PBEsol predicts that HgSe (space group P42/mnm, #136) has a computed band gap of 0.00 eV. As measured, HgSe (F-43m) has a band gap of 0.0 eV (zero-gap material).
HSE06 predicts that LaPbS2F (space group P4/nmm, #129) (on the lattice of BaLaS2F) has a computed band gap of 1.11 eV.
LAK gives Pt2Ir2Ca4C3N (space group Fmmm, #69) (on the lattice of Sr4Ir2Pt2C3N) a computed band gap of 0.00 eV.
HSE06 predicts that NbLuSe4 (space group C2/c, #15) has a computed band gap of 0.30 eV.
SCAN predicts that Au2Pt2Mo (space group P-3m1, #164) (-1% uniaxial strain along [1-100]) has a computed band gap of 0.00 eV.
r2SCAN+SOC predicts that Mo3S5Se (space group R3, #146) has a computed band gap of 0.64 eV.
SCAN predicts that InKO2 (space group R-3m, #166) (on the lattice of KLuO2) has a computed band gap of 2.50 eV.
r2SCAN+rVV10 gives NiAs-type CoS (space group P63/mmc) a computed band gap of 0.00 eV.
CAM-B3LYP predicts that PbTiO3 (space group P21/m) has a computed band gap of 7.23 eV.
GW (G₀W₀@PBEsol) predicts that ZnAl2Se4 (space group I-4) has a computed band gap of 3.50 eV. In experiments on ZnAl2Se4 (I-4), the band gap is 3.68 eV (single crystal, 10 K, direct, from A exciton series limit, E||c, excitonic reflection spectra).
HSE06 gives Cu2YGeP (space group I4mm, #107) a computed band gap of 0.00 eV.
HSE06 predicts that Li2ScTlS2Se2 (space group P1) (-2.25% uniaxial strain along [010], other dimensions held) has a computed band gap of 2.54 eV.
HSE06 gives AlY2Si2 (space group Immm, #71) (-1% biaxial strain in the (001) plane) a computed band gap of 0.00 eV.
revTPSS predicts that RuMnTa2 (space group Fm-3m, #225) has a computed band gap of 0.00 eV.
DD-RSH-CAM predicts that ZnCu2Cl4 (space group P-42m, #111) (on the lattice of Cu2ZnBr4) has a computed band gap of 5.47 eV.
HSE06 predicts that Al5N2P3 (space group R3m, #160) has a computed band gap of 0.59 eV.
PBEsol predicts that ordered TiS0.5Se1.5 (space group Pm, #6) (-1.5% uniaxial strain along [100]) has a computed band gap of 0.00 eV.
PBEsol predicts that TiMoSiC3 (space group P3m1, #156) has a computed band gap of 0.00 eV.
r2SCANh+SOC predicts that In2Ga2AlAs5 (space group I-4m2) (+1.6% biaxial strain in the (001) plane, other dimensions held) has a computed band gap of 0.95 eV.
r2SCAN gives fluorite-type CuAl2 a computed band gap of 0.00 eV. As measured, CuAl2 (CuAl2 type, I4/mcm) has a band gap of 0 eV (a metal, no gap).
HSE06 gives NaK2I2Br (space group Immm, #71) a computed band gap of 4.97 eV.
r2SCAN gives Mo4Ta (space group I4/mmm, #139) a computed band gap of 0.00 eV.
HSE06 predicts that Cd7CaO8 (space group P3m1, #156) has a computed band gap of 1.60 eV.
HSE06+D3(BJ) predicts that 3R-NbS2 has a computed band gap of 0.00 eV. Experimentally, NbS2 (phase not stated) has a band gap of 0 eV (a metal, no gap).